Computed values

| Compound | Symmetry | Functional | Calculated least direct gap [eV] |
|---|---|---|---|
| Y3O3ICl2 | C2/m | HSE | 5.57 |